Calculated properties

Task: estimate the r2SCAN ΔSCF on r2SCAN+rVV10 geometries result for an N atom (in C6H17N3Si; bonded to 2 C and Si, and to W of the surface; N-C 1.47 Å, N-Si 1.92 Å, N-surface W 2.20 Å) of reacted SiH(NMe2)3 (split into C6H18N3Si (on W) and H (on W)) on clean W(110) (coverage 0.88 per nm²) (remark: not checked against measurements; other products may be lower).
Answer: ΔBE(N 1s) vs. N bonded to 2 C and Si in SiH(NMe2)3(g) (adsorbate-free surface work function added) 0.22 eV, initial-state part of the N 1s shift (relative to N bonded to 2 C and Si in gaseous SiH(NMe2)3, after adding the adsorbate-free surface's work function) 3.11 eV and final-state (screening) part of the N 1s shift (relative to N bonded to 2 C and Si in gaseous SiH(NMe2)3, after adding the adsorbate-free surface's work function) -2.89 eV

Task: estimate the HSE06-D3//r2SCAN+rVV10 result for atomic Cl adsorbed on α-quartz SiO2(10-10) with 7.6 vicinal silanols per nm² (coverage 0.76 per nm²) (remark: the same calculation in r2SCAN+rVV10 missed its lab check).
Answer: adsorption energy, defined as E(adsorbate/surface) − E(surface) − E(free adsorbate) -0.36 eV and adsorption energy relative to ½ Cl₂ 0.95 eV

Task: estimate the DFT (PBEsol) result for Sb_Ga in ZnInGaO₄ [R3m] (ordered model, neutral) (remark: its small supercell probably lowers the symmetry).
Answer: on-site spring constant k_min of antimony in the most compliant direction 17.9 eV/Å², middle eigenvalue of the on-site force-constant matrix of Sb 18.6 eV/Å² and largest eigenvalue of the on-site force-constant matrix of Sb 19.2 eV/Å²

Q: What does scalar-relativistic PBE0 give for the isolated neutral Ni–Pt diatomic system (lowest electronic state found, classical scattering by the repulsive part of the potential, by centre-of-mass energy) (remark: not checked against measurements)?
A: The cross section for momentum transfer at an energy of 100 eV is 4.26 Å², the cross section for momentum transfer at an energy of 300 eV is 2.77 Å², the cross section for momentum transfer at an energy of 1000 eV is 1.61 Å² and the cross section for momentum transfer at an energy of 3000 eV is 0.909 Å².

Task: estimate the DFT (PBEsol) result for monoclinic P21/c Hf₀.₅Zr₀.₅O₂ with 6.25% La substitution on the cation sublattice and, on the O sublattice, 1.56% charge-compensating plus 1.56% uncompensated vacancies (stress-free, one quasi-random Hf15Zr15La2O62 cell) (remark: not checked against measurements).
Answer: short lattice constant of the pseudocubic cell 5.122 Å, length of the middle pseudocubic axis 5.226 Å and longest pseudocubic lattice constant 5.291 Å

Task: estimate the DFT (r2SCAN) result for an O atom (bonded to 2 In, 1 Ga and 1 Zn; 2.92 Å from the defect) at an O vacancy holding two H (charge +2; as one H on metal and a hydroxyl; the missing O was bonded to 2 In, 1 Ga and 1 Zn; nearest metals In at 2.0 Å, In at 2.2 Å, Ga at 2.2 Å, Zn at 2.9 Å and Ga at 3.4 Å) in a-InGaZnO (In:Ga:Zn = 3:1:2) (remark: not checked against measurements; a learned potential made the glass; without the cell's charged background, about 0.2 eV higher per unit of positive charge; with the core hole its sign may differ).
Answer: ΔEB(O 1s, initial state) with respect to the pristine-film O average 0.32 eV and O 1s binding energy shift without final-state effects, relative to the same atom in the absence of the defect 0.17 eV

Task: estimate the transition-state theory on PBEsol with r2SCAN+rVV10's prefactor result for an isolated B adatom on Ru(0001) (remark: the same calculation in r2SCAN+rVV10 missed its lab check on barriers).
Answer: jump rate per path along the easiest diffusion direction at 25 °C 18000 s⁻¹, jump rate per path along the easiest diffusion direction at 100 °C 1e+06 s⁻¹, jump rate per path along the easiest diffusion direction at 250 °C 1e+08 s⁻¹ and jump rate per path along the easiest diffusion direction at 400 °C 1.3e+09 s⁻¹

Q: What does RPBE//r2SCAN+rVV10 give for the removal of one surface atom as GaCl3(g) on formerly bare GaN(101̄0) after exchanging 3.0 N per nm² for Cl at 3 Cl per N (0.99 nm² cell) (remark: not checked against measurements; a rebuilt layer, which a real surface needn't reach; an upper bound)?
A: The energy required for removal at the least strongly held site found, any ligands being taken from the surface is 1.40 eV.

Q: What does DFT (LDA) give for wurtzite GaN alloyed with In at 16.7% of the cation sites ((0001) film at -3% biaxial strain, one quasi-random Ga40In8N48 cell) (remark: the same calculation in HSE06 missed its lab check)?
A: The calculated band gap (counting any defect levels) is 1.56 eV.

Q: What does RPBE//r2SCAN+rVV10 give for the removal of one surface atom as CuBr(g) on initially unpassivated copper (100) surface with bromine adsorbed to an areal density of 1.0 atoms/nm² (1.01 nm² cell) (remark: not checked against measurements; an upper bound)?
A: The energy required for removal at the least strongly held site found, any ligands being taken from the surface is 2.92 eV.

Q: What does r2SCAN-D4//ωB97X-D3(BJ) give for the prereaction complex for the ligand exchange SiCl(CH₃)₃(g) + AlH₃(g) → SiHCl(CH₃)₂(g) + AlH₂(CH₃)(g) (singlet) (remark: not checked against measurements)?
A: The H(298 K) − ΣH(free reactants, 298 K) is -49.0 kJ mol⁻¹.

Task: estimate the TASK result for a •N≡Ga3 center near the interface of Al₂O₃ on GaN(0001) (1.3 Å into the GaN from interface 2, the N face, (000-1), of GaN against Al2O3) (remark: one site in one model; the same calculation in HSE06 failed its lab check on Si and SiC).
Answer: thermodynamic charge-state transition energy (0/-1) from the valence band top of GaN 0.79 eV

Q: What does scalar-relativistic r2SCAN give for the isolated neutral K–As diatomic system (lowest electronic state found)?
A: The energy of the highest occupied orbital at an internuclear distance of 1.1 Å is -3.93 eV, the energy of the highest occupied orbital at an internuclear distance of 1.2 Å is -3.98 eV, the energy of the highest occupied orbital at an internuclear distance of 1.3 Å is -4.02 eV, the energy of the highest occupied orbital at an internuclear distance of 1.4 Å is -4.04 eV, the energy of the highest occupied orbital at an internuclear distance of 1.5 Å is -4.03 eV and the energy of the highest occupied orbital at an internuclear distance of 1.6 Å is -4.01 eV.

Task: estimate the harmonic transition-state theory on optB88-vdW//rev-vdW-DF2 result for the reaction HCHO* → CH2* + O* on Al/Rh-terminated RhAl(110) (remark: the same calculation in rev-vdW-DF2 missed its lab check on barriers).
Answer: log10 kf(200 °C) in s⁻¹ 8.7, log10 kf(300 °C) in s⁻¹ 9.5, log10 kf(400 °C) in s⁻¹ 10.1, 300 °C reverse rate constant per site at unit coverages, log10(k/s⁻¹) 4.9 and log10 of the reactive sticking probability at 300 °C 0.0

Q: What does DFT (r2SCAN) give for Ni substituting for Si at the asymmetric 104° grain boundary (2 -3 5)/(-1 0 -1) in MnP-type NiSi (lowest arrangement found, 1.58 antisite atoms per nm²) (remark: not checked against measurements; may depend on the cell's size)?
A: The total segregation energy divided by the number of antisite atoms (from substitutional sites in bulk NiSi, negative if bound) is -1.91 eV.

Q: What does DFT (LDA) give for perovskite CaTiO3 ((001) film at -1% biaxial strain, space group P21/m, pseudocubic axes a ≤ b) (remark: the same calculation in PBEsol on the r2SCAN+rVV10 structure missed its lab check)?
A: The electronic contribution to the permittivity along a is 6.30, the b-axis optical permittivity is 6.30 and the optical permittivity ε∞ along c is 6.27.

Task: estimate the ωB97M-V//ωB97X-D3(BJ) result for the gas-phase bond cleavage of CF₃OCF=CF₂ giving CF₂OCFCF₂ + F (parent molecule: perfluoro(methyl vinyl ether)) (remark: not checked against measurements).
Answer: BDE(0 K) 5.50 eV

Q: What does ωB97M-V//r2SCAN+rVV10 give for the reaction AlI2* + F* + SiI4(g) → AlI3* + SiFI3(g) at a top Al atom (originally bonded to 3 F and 3 O) on fluorine-passivated α-Al₂O₃(0001) with 10.2 fluorine atoms per nm² (in a rebuilt form of the surface, 1.37 nm² cell) (remark: not checked against measurements; a state may be metastable; the starting site has a lower form; the surface has many rebuilt forms, and lower ones may exist)?
A: The reaction energy of the ligand uptake step is 0.84 eV.

Task: estimate the r2SCAN+rVV10 result for HF adsorbed on H-terminated diamond(111) (one H per surface C) (coverage 1.14 per nm², intact).
Answer: surface deformation energy 0.00 eV, adsorbate distortion energy 0.01 eV, interaction energy (E_int) of the distorted fragments, adsorbate and surface -0.14 eV, nonlocal dispersion contribution to the adsorption energy -0.06 eV, ΔE_ZPE on adsorption 0.01 eV and maximum adsorbate vibrational wavenumber (harmonic approximation) 3970 cm-1

Task: estimate the r2SCAN+rVV10 result for an m-HfO₂ (111) slab in vacuum (P21/c, 5 cation layers) (with 1 × (3 O replaced by 2 N) on each face per 49 Å² cell) (remark: not checked against measurements).
Answer: deviation of the cation interplanar spacing d_1,2 from its bulk value (planes indexed from the surface, averaged over the two film surfaces) -2.6 % and deviation of the cation interplanar spacing d_2,3 from its bulk value (planes indexed from the surface, averaged over the two film surfaces) 0.1 %

Q: What does rev-vdW-DF2 give for a two-layer vdW heterostructure stacked AbA CbC with MoSe₂ beneath MoSSe (S-Mo-Se from the bottom) (sites lettered from the bottom, anions in capitals, strained to a common lattice) (remark: not checked against measurements; sensitive to the choice of valence shells)?
A: The energy relative to AbA BaB stacking is 16.10 meV per unit cell and the interlayer distance between facing atomic planes is 3.127 Å.

Task: estimate the rev-vdW-DF2//r2SCAN+rVV10 result for the reaction [C2H3O2]* + MoO2Cl2 → Cl* + [C2H3O2]MoO2Cl at a full inhibitor layer of acetic acid (bound by AcOH + OH* → C2H3O2* + H2O; 3.4 per nm²), less one molecule per cell, on amorphous WO3 with 4.1 OH per nm² (a model of tungsten's native oxide) (1.46 nm² cell) (remark: not checked against measurements; one patch of a glass that a learned potential made).
Answer: reaction energy with the products still adsorbed, referenced to the separated reactants -0.61 eV and ΔEr for non-interacting reactants going to non-interacting products -0.02 eV

Q: What does PBEsol (partly with r2SCAN force constants) + T-matrix and Boltzmann transport give for P on As's site in cubic BAs [F-43m] (neutral, 1e20 defects/cm³) (remark: the same calculation in r2SCAN missed its lab check)?
A: The average phonon-defect relaxation rate 1/τ at 1.5 THz, force-constant change only is 0.0022 ns⁻¹, the average phonon-defect relaxation rate 1/τ at 2 THz, force-constant change only is 0.0085 ns⁻¹, the average phonon-defect relaxation rate 1/τ at 3 THz, force-constant change only is 0.079 ns⁻¹, the average phonon-defect relaxation rate 1/τ at 4 THz, force-constant change only is 0.76 ns⁻¹, the average phonon-defect relaxation rate 1/τ at 6 THz, force-constant change only is 3.2 ns⁻¹ and the average phonon-defect relaxation rate 1/τ at 8 THz, force-constant change only is 1.6 ns⁻¹.

Q: What does PBEsol + Boltzmann transport with a constant mean free path give for La3Ni3Zn [Cmcm] (r2SCAN structure, axes a < b < c) (remark: not checked against measurements)?
A: The transverse orbital magnetoresistance ratio averaged over three axes for field times mean free path of 100 T nm is 3.5 %, the transverse orbital magnetoresistance ratio averaged over three axes for field times mean free path of 1000 T nm is 70 %, the orbital Δρ∥/ρ0 averaged over three axes at Bℓ = 100 T·nm is 1.5 % and the orbital Δρ∥/ρ0 averaged over three axes at Bℓ = 1000 T·nm is 20 %.

Task: estimate the DD-r2SCAN result for Siᵢ in 4H-SiC (net spin 1 μB at charge +3 and 0 μB at charge +2) (remark: one charge is never the lowest (negative U); such values missed their lab check).
Answer: relaxation energy in charge state +3, from the equilibrium geometry of charge state +2 0.39 eV, Huang–Rhys factor on the q = +3 potential energy surface, starting from the q = +2 structure 4.9, energy of the effective phonon mode at charge +3, 1D configuration coordinate for the +3/+2 transition 72 meV, relaxation energy in charge state +2, from the equilibrium geometry of charge state +3 0.37 eV, Huang–Rhys factor on the q = +2 potential energy surface, starting from the q = +3 structure 4.7 and energy of the effective phonon mode at charge +2, 1D configuration coordinate for the +3/+2 transition 70 meV

Q: What does PBE0-D3(BJ)//ωB97X-D3(BJ) give for the process NH₂I(g) + e⁻ → NHI(g) + H⁺(g) + 2e⁻ (remark: not checked against measurements)?
A: The thermochemical threshold Eth(0 K) is 17.52 eV.

Task: estimate the DFT (r2SCAN) result for wurtzite ZnS alloyed with Ca at 16.7% of the cation sites (stress-free, one quasi-random Zn40Ca8S48 cell, single domain) (remark: not checked against measurements).
Answer: elastic constant C11 99 GPa, elastic constant C12 55 GPa, elastic constant C13 48 GPa, elastic constant C33 89 GPa and elastic constant C44 22 GPa

Task: estimate the scalar-relativistic r2SCAN result for an isolated pair of neutral Cd and I atoms (lowest electronic state found, positive if the I end is positive).
Answer: dipole moment at R = 0.8 Å -0.10 D, dipole moment at R = 0.9 Å 0.36 D, dipole moment at R = 1 Å 0.97 D, dipole moment at R = 1.1 Å 1.35 D, dipole moment at R = 1.2 Å 1.24 D and dipole moment at R = 1.3 Å 1.01 D

Task: estimate the ωB97M-V//ωB97X-D3(BJ) result for the gas-phase dissociative electron attachment e⁻ + CF3OCF=CF2 → CF2CFO + CF3⁻ (parent molecule: perfluoro(methyl vinyl ether)) (remark: not checked against measurements).
Answer: thermochemical threshold Eth(0 K) 0.57 eV

Task: estimate the HSE06-D3(BJ)//r2SCAN+rVV10 result for the ligand transfer F* + AlCl(CH3)2 → Cl* + AlF(CH3)2, which hands Cl to a top Hf atom (originally bonded to 6 F) on HfF4(100) (1.52 nm² cell) (remark: r2SCAN+rVV10 missed its lab check on barriers; a higher saddle may lie on the way; a lower path may exist).
Answer: intrinsic activation energy (relative to the adsorbed reactant) 0.29 eV, energy of the transition state relative to the isolated reactants -1.45 eV, backward barrier from the adsorbed product state 0.24 eV and maximum energy climb along the path through desorption, from any state to a later one 1.74 eV

Task: estimate the r2SCAN-D4//PBE0-D3(BJ) result for the gas-phase reaction SiH3(OSiH3) → SiH2 + SiH3(OH) (remark: not checked against measurements; the saddle lies below the separated products).
Answer: HTS − H_reactants at 298 K, single step 322.6 kJ mol⁻¹

Task: estimate the RPBE result for a 4-atom W cluster on Al(111) (lowest form found, unreacted with the surface) (remark: the same calculation in r2SCAN+rVV10 missed its lab check; rests on an intact structure that is metastable against reacting with the surface).
Answer: Eb/n relative to isolated adatoms (positive = attractive) 1.76 eV, energy cost of splitting off one atom as an isolated adatom 2.16 eV, formation energy per atom with respect to bulk metal 2.28 eV and energy released per atom on forming the adsorbed cluster from free gas-phase atoms (positive if exothermic) 5.38 eV